## parallel bilayer of GaSe with its upper layer shifted 1/6 of the cell's long diagonal from AbbA AbbA stacking, under a vertical pressure of 2 GPa, sites lettered from the bottom, anions in capitals, AbbA BccB is at 1/3
r2SCAN+rVV10 results
remark: not checked against measurements
energy (enthalpy) relative to AbbA BccB stacking: 95.23 meV per unit cell
interlayer spacing between the facing atomic planes: 3.345 Å
electrostatic potential step (vacuum above minus below): -6.0 mV